Calculated properties

When monoclinic Sn₂GeSi₄C₃ [Cm] is calculated with HSE06 (remark: doubtful: it includes the strain energy of another functional's geometry), the excess enthalpy over a mechanical mixture of Cm Sn₃Si₄C₃ and Cm Ge₃Si₄C₃ is -4.091 meV per atom.